Calculated properties

Compound, Space group, System, Method, Remark, ω_max(Γ) [cm⁻¹]
MgZr3N, Pmmm, -, hybrid DFT (HSE06), without LO-TO splitting, 588
tetragonal W2SO5, P4mm, "under biaxial strain of +1.5% in the (110) plane, other dimensions fixed", MACE-MPA-0 (machine-learned potential), doubtful: it relaxed to a cell whose proportions differ from the given one's by over 8%; without LO-TO splitting, 1001
tetragonal Ga4PAsSb2, I-4, -, DFT (PBEsol), without LO-TO splitting, 340
rhombohedral Hg4MgSe2Te3, R3m, -, DFT (PBEsol), without LO-TO splitting, 259
Ga2Al2PSb3, R3m, -, PET-OMat-S (machine-learned potential), without LO-TO splitting, 411
SrAlGaB2O7, R3, +1.5% biaxial strain in the (0001) plane, hybrid DFT (HSE06), without LO-TO splitting, 1280
monoclinic NbYSe4, C2/c, "(010) biaxial strain, ε = +2%", DFT (r2SCAN), without LO-TO splitting, 273
trigonal Al5GaP3As3, P3m1, -, DFT (PBEsol), without LO-TO splitting, 449
orthorhombic TaRb2Cl3F, Immm, -, MACE-MPA-0 (machine-learned potential), doubtful: it relaxed to a cell whose proportions differ from the given one's by over 8%; without LO-TO splitting, 326
rhombohedral Al3In2N5, R3m, at 5 GPa, DFT (PBEsol), without LO-TO splitting, 848
trigonal VPbAsO6, P312, -, PET-OMat-S (machine-learned potential), without LO-TO splitting, 693
tetragonal AgTiZr, I4mm, uniaxially strained by -1% along [100], EAM (force field), without LO-TO splitting, 221